DFT results

RbAgZnSe2 [C2/m], Ni substituting for Ag, 1 in 6 / DFT-PBEsol / substitutional energy: 1.06 eV
tribarium silicate [No. 215] / DFT-r2SCAN / average electron effective mass: 0.43 m_e
Al$_{2}$VO$_{5}$(001) slab [No. 63], 4.8 Å film / r2SCAN+D3(BJ)-ATM / magnetic moment: 0.12 μB per atom
Na2ThF6(11-20) surface [P-31m], thickness t = 11.3 Å / r2SCAN-L / computed lowest direct bandgap: 6.214 eV
Mg$_{6}$ZnGa [No. 139], Ga-site Li ($\mathrm{Li_{Ga}}$), 1 in 5 / DFT-r2SCAN / electronic DOS in a window of about ±0.4 eV centered on the Fermi energy: 0.347 states/eV per atom
HfPdNiAl [No. 186] / PET-OMat-S (machine-learned potential) / volume: 15.8 A^3/atom
Ti4Ag3 [I4/mmm] / r2SCAN+rVV10 / electronic DOS in a window of about ±0.2 eV centered on the Fermi energy: 0.556 states/eV per atom
Sn$_{3}$Ge$_{2}$ [No. 5] / HSEsol / electronic DOS in a window of about ±0.4 eV centered on the Fermi energy: 0.057 states/eV per atom
TiVMoCo(110) slab [No. 99], 4.3 Å film / DFT-HSE06 / electronic DOS in a window of about ±0.2 eV centered on the Fermi energy: 0.620 states/eV per atom
fluorite-type cobalt disilicide [No. 225], Si-site Na ($\mathrm{Na_{Si}}$), 1 in 16 / PBEsol+DMFT / maximum PM-phase persistent d-shell moment: 0.071 Bohr magnetons / largest equal-time local magnetic moment of any d shell: 1.286 Bohr magnetons
ruthenium monoboride(010) slab [No. 71], 7.4 Å film / DFT-r2SCAN / WF: 5.45 eV
SrBe$_{2}$P$_{2}$(101) slab [No. 139], 10.5 Å film / DFT-HSE06 / mean NN distance: 2.345 angstrom / separation of the film's two opposite outermost atomic planes: 9.426 angstrom / separation of the closest pair of atoms: 2.103 angstrom
Hg$_{3}$ZnTe$_{4}$(100) slab [No. 121], 12.8 Å film / DFT-r2SCAN / surface energy γ: 0.39 J m⁻²
Ti$_{3}$Sn(010) slab [No. 63], 10.4 Å film / DFT-HSE06 / WF: 4.06 eV
Cd7HgS7Se [Cm], Ga substituting for Cd (site 4 of 5), 1 in 14 / r2SCAN+D3(BJ) / computed max. energy gap near E$_{F}$: 1.020 eV / computed energy gap between occupied and unoccupied states: 0.000 eV
Nb$_{6}$Mn$_{5}$Ru [No. 71] / DFT-PBEsol (remark: without LO-TO splitting) / highest Γ-point phonon frequency: 267 cm⁻¹